Calculated properties

When the dissociation of adsorbed BH into adsorbed B and H on Ru(10-11) is calculated with RPBE//rev-vdW-DF2 (remark: not checked against measurements), the reaction energy (each species adsorbed separately) is -0.37 eV.
We ran optB88-vdW//rev-vdW-DF2 on WBr₄(a) → WBr₃(a) + Br(a) on the Si-terminated (112) face of the tetragonal polymorph of WSi₂ (remark: this method puts whole depositions too far uphill; the surface itself rearranges) and found that its reaction energy (each species adsorbed separately) is -1.94 eV.
When the reaction aniline → NHPh* + H* (by N-H scission, opening one of the surface's Si-O bonds) on dried amorphous SiO₂ surface exposing strained Si sites (free OH density 1.4 nm⁻²) (1.45 nm² cell) is calculated with ωB97M-V//r2SCAN+rVV10 (remark: not checked against measurements; one patch of a glass that a learned potential made; the slab has a lower form), the reaction energy (from the separated reactants to the adsorbed products) is -2.02 eV.
We ran r2SCAN+rVV10//rev-vdW-DF2 on the reaction chd* → cyclo[CH2CHCHCHCHCH]* + H* on Si-terminated tetragonal MoSi2(112) (chd: 1,3-cyclohexadiene) (remark: not checked against measurements) and found that its reaction energy (each species adsorbed separately) is 0.08 eV.
When the reaction SiFI2* → SiFI* + I* on Si-terminated C49-TiSi2(021) (axes a < c < b) is calculated with rev-vdW-DF2 (remark: not checked against measurements), the reaction energy (each species adsorbed separately) is -0.90 eV.
We ran PBE0-D3(BJ) on r2SCAN+rVV10 geometries on the reaction Ga-O + H2 → Ga-H + H-O of one molecule with one Ga-O bond in non-crystalline InGaZnO₄ (at one 2.11 Å bond picked as typical, with the attacked Ga bonded to 5 O, and the leaving O to 1 Zn, 2 In and 1 Ga at angles of 98°, 110° and 139° to the bond) (remark: the same calculation in r2SCAN+rVV10 missed its lab check on reaction energies; a learned potential made the glass; other bonds change too; the search is unsure in glasses with a metal; reducing the cations instead may be far more favourable) and found that its reaction energy (from the free gas and the empty glass, negative if favourable) is 0.98 eV.
When splitting of chemisorbed CNH into adsorbed CN and a hydrogen adatom on Al-terminated Al₃Ta(110) is calculated with r2SCAN+rVV10//rev-vdW-DF2 (remark: not checked against measurements), the reaction energy (each species adsorbed separately) is -0.08 eV.
When CNH* dissociation to CN* + H* at the (111) surface of nickel is calculated with RPBE//rev-vdW-DF2 (remark: not checked against measurements), the reaction energy (each species adsorbed separately) is 0.26 eV.
We ran r2SCAN+rVV10 on the reaction Si-C + HBr → Si-Br + H-C of one molecule with one Si-C bond in hydrogenated amorphous SiCN with 39 atomic percent hydrogen (simulated as Si₃₆N₂₂C₂₈H₅₄) (at one 1.87 Å bond picked for a low product, with the attacked Si bonded to 1 H, 1 N and 2 C, and the leaving C to 4 Si at angles of 104°, 108° and 129° to the bond) (remark: this method missed its lab check on reaction energies; the glass is a bond-switching model) and found that its reaction energy (from the free gas and the empty glass, negative if favourable) is -1.58 eV.
When the reaction SnH3* + H* → SnH2* + H2(g) (elimination from an adsorbed fragment; the group's H leaves with the other site's H) at the two atoms of one dimer (Ge-SnH3 and Ge-H) on otherwise saturated H/Si(001)-(2×1) surface (2.36 nm² cell) is calculated with rev-vdW-DF2//r2SCAN+rVV10 (remark: not checked against measurements; the path's product lies well above the lowest), the reaction energy (to the separated products) is 1.39 eV, the reaction energy (to the adsorbed products, before desorption) is 1.33 eV and the desorption energy of the gaseous product is 0.07 eV.
We ran r2SCAN+rVV10 on the reaction Si-CH3 + H2 → Si-H + CH4 of one molecule with one Si-CH3 bond in porous OSG (SiCOH) network of composition Si₂₇C₁₈O₄₅H₅₄ with three Si atoms for every two methyl groups (at one 1.84 Å bond picked for a low transition state, with the attacked Si bonded to 3 O and 1 C, and the leaving C to 3 H and 1 Si at angles of 110°, 111° and 111° to the bond) (remark: this method missed its lab check on reaction energies; the glass is a bond-switching model) and found that its reaction energy (from the free gas and the empty glass, with the by-product removed to the gas, negative if favourable) is -0.06 eV.
When the reaction H* + H* → H2(g) (recombinative desorption) with one atom from each of two neighbouring top atoms that aren't dimerised (SiH-H and SiH-H) on H-terminated Si(001)-(2×1) under +1.5% in-plane strain (2.44 nm² cell) is calculated with rev-vdW-DF2//r2SCAN+rVV10 (remark: not checked against measurements), the reaction energy (to the separated products) is 0.19 eV, the reaction energy (to the adsorbed products, before desorption) is 0.17 eV and the desorption energy of the gaseous product is 0.03 eV.
We ran RPBE//r2SCAN+rVV10 on the ligand transfer O* + PCl3 → O-PCl2* + Cl*, which hands Cl to a top Zn atom (originally bonded to 3 O) on pristine wurtzite ZnO(10-10) (1.34 nm² cell) (remark: not checked against measurements) and found that its reaction energy (from the separated reactants to the product) is -1.59 eV.
When the reaction HCl* → Cl* + H* on Si-terminated CoSi2(111) precovered with 2.0 Co(Cp) per nm² (1.49 nm² cell) is calculated with rev-vdW-DF2 (remark: not checked against measurements), the reaction energy (each species adsorbed separately) is -1.02 eV.
When the reaction N-H* + Ru(EtCp)2 → N-Ru(EtCp)* + EtCpH (Ru(EtCp)2 = bis(ethylcyclopentadienyl)ruthenium) at a full inhibitor layer of dichlorodimethylsilane (bound by SiMe2Cl2 + H* → SiC2H6Cl* + HCl; 2.6 per nm²) on amorphous Si₃N₄ with 4.3×10¹⁴ cm⁻² NH₂ and 4.3×10¹⁴ cm⁻² NH (1.16 nm² cell) is calculated with rev-vdW-DF2//r2SCAN+rVV10 (remark: not checked against measurements; its edge-sharing tetrahedra may be unusually reactive; one patch of a glass that a learned potential made; the slab has a lower form), the reaction energy (from the separated reactants to the adsorbed products) is 3.12 eV.
When BH₃* → BH₂* + H* on acac-precovered Rh(111) (1.3 acac/nm²) (1.57 nm² cell, acac: acetylacetonate) is calculated with rev-vdW-DF2 (remark: not checked against measurements; a bond is so stretched that an adsorbate may be little more than its pieces), the reaction energy (each species adsorbed separately) is -0.14 eV.
We ran r2SCAN+rVV10//rev-vdW-DF2 on the reaction MoO2Cl* → MoO2* + Cl* on Mo(110) (remark: this method puts whole depositions too far uphill) and found that its reaction energy (each species adsorbed separately) is -0.49 eV.
We ran r2SCAN+rVV10//rev-vdW-DF2 on the reaction cyclo[CH2CHCHCHCHCH]* → C6H6* + H* on Al-terminated RuAl(100) (remark: not checked against measurements) and found that its reaction energy (each species adsorbed separately) is -0.02 eV.
We ran rev-vdW-DF2//r2SCAN+rVV10 on the reaction PhPO3H2 → C6H6O3P* + H* (by O-H scission; PhPO3H2 = phenylphosphonic acid) on amorphous Al2O3 with 7.2 OH per nm² (1.11 nm² cell) (remark: not checked against measurements; one patch of a glass that a learned potential made; other bonds change too; the slab has a lower form) and found that its reaction energy (from the separated reactants to the adsorbed products, with the surface annealed) is -2.24 eV.
We ran r2SCAN+rVV10 on the reaction HfCp2Me2 → Hf(C5H5)2Me* + Me* (HfCp2Me2 = bis(cyclopentadienyl)dimethylhafnium) on amorphous WO3 with 4.1 OH per nm² (a model of tungsten's native oxide) (1.46 nm² cell) (remark: not checked against measurements; one patch of a glass that a learned potential made) and found that its reaction energy (from the separated reactants to the adsorbed products) is -1.65 eV.
When the reaction C2H5* → H* + C2H4(g) (β-hydride elimination; the group's β H atom goes to the Si atom that bore the alkyl) at two neighbouring atoms of a step's edge (Si-C2H5 and Si-H) on H-precovered 4H-SiC(000-1) surface with bilayer steps, bare only where the reaction needs open sites (2.62 nm² cell) is calculated with HSE06-D3(BJ)//r2SCAN+rVV10 (remark: not checked against measurements), the reaction energy (to the separated products) is 1.35 eV, the reaction energy (to the adsorbed products, before desorption) is 1.16 eV and the desorption energy of the gaseous product is 0.19 eV.
We ran rev-vdW-DF2 on the reaction SiC* → C* + Si* on Si-terminated Mo3Si(110) (remark: not checked against measurements) and found that its reaction energy (each species adsorbed separately) is 0.44 eV.
When CC(O)CHCO(ads) → OCCHCO(ads) + C(ads) on Co(0001) is calculated with r2SCAN+rVV10//rev-vdW-DF2 (remark: not checked against measurements), the reaction energy (each species adsorbed separately) is 0.21 eV.
We ran optB88-vdW//r2SCAN+rVV10 on the reaction OH* + benzotriazole → C6H4N3* + H2O on amorphous HfO2 with 6.7 OH per nm² (1.19 nm² cell) (remark: not checked against measurements; one patch of a glass that a learned potential made; other bonds change too) and found that its reaction energy (from the separated reactants to the adsorbed products) is -1.17 eV, its reaction energy (from the separated reactants to the separated products) is 0.65 eV and its desorption energy of the gaseous product is 1.82 eV.
When the reaction Hacac* → acac* + H* on Si-terminated MnP-type RhSi(011) (axes b < a < c) (Hacac: acetylacetone (enol), acac: acetylacetonate) is calculated with r2SCAN+rVV10//rev-vdW-DF2 (remark: not checked against measurements), the reaction energy (each species adsorbed separately) is -0.60 eV.
When the CH₂OH* → CH₂* + OH* step on the Si-terminated PtSi(011) surface, indexed with b < a < c is calculated with rev-vdW-DF2 (remark: not checked against measurements), the reaction energy (each species adsorbed separately) is -1.05 eV.
We ran r2SCAN+rVV10//rev-vdW-DF2 on the reaction Al(CH₃)I₂* → AlI₂* + CH₃* on Al-terminated γ-TiAl(110) (remark: this method puts whole depositions too far uphill; the slab's lower magnetic state isn't used) and found that its reaction energy (each species adsorbed separately) is 0.21 eV.
We ran RPBE//rev-vdW-DF2 on the reaction SiI3CH2CHCH2* → CH2CHCH2* + SiI3* on Ni-terminated δ-Ni2Si(100) (axes b < a < c) (remark: not checked against measurements) and found that its reaction energy (each species adsorbed separately) is -1.14 eV.
We ran RPBE//rev-vdW-DF2 on the reaction Mo(HN(CH3)2)(N(CH3)2)3(NH)* → Mo(N(CH3)2)3(NH)* + HN(CH3)2* on Mo/N-terminated β-Mo2N(001) (remark: this method puts whole depositions too far uphill) and found that its reaction energy (each species adsorbed separately) is -1.44 eV.
When the reaction SiMe2(NMe2)2 → SiMe2(NMe2)* + NMe2* (SiMe2(NMe2)2 = bis(dimethylamino)dimethylsilane) on clean Cu(111) (0.88 nm² cell) is calculated with optB88-vdW//r2SCAN+rVV10 (remark: not checked against measurements), the reaction energy (from the separated reactants to the adsorbed products) is -0.10 eV.
When the elementary step SiI₂CH₂CHCH₂* → SiICH₂CHCH₂* + I* on the Si-terminated (011) surface of IrSi (axes b < a < c) is calculated with RPBE//rev-vdW-DF2 (remark: not checked against measurements), the reaction energy (each species adsorbed separately) is -0.58 eV.
When BBr₃* dissociation to BBr₂* + Br* at the (110) surface of tungsten is calculated with r2SCAN+rVV10//rev-vdW-DF2 (remark: not checked against measurements), the reaction energy (each species adsorbed separately) is -3.18 eV.